DFT results

When Co at the Σ3 (112)[1-10] symmetric tilt grain boundary in fcc Ir (substituting for Ir 1.4 Å from the boundary plane, one solute atom per 0.72 nm²) is calculated with DFT-r2SCAN (remark: this method missed its lab check), the segregation energy from a substitutional site in bulk Ir (negative if bound) is 0.00 eV.